Simulation summary

Formula & System & Functional & Remark & Total adsorption energy of both molecules before reaction, negative if bound [eV] \\
\hline
amorphous SiO2 with 4.1 Si-CH3 per nm² & etch step (*O)3Si(CH3) + HF(g) + H2O(g) → (*O)3SiF + CH4(g) + H2O(g) (HF replacing CH3, with H2O as the proton's relay), at a site where one Si atom starts bonded to O at 1.62, O at 1.64, O at 1.67, C at 1.85 Å, 1.45 nm² cell & r2SCAN+rVV10 & not checked against measurements; one patch of a glass that a learned potential made; one site of one small amorphous model & -1.03 \\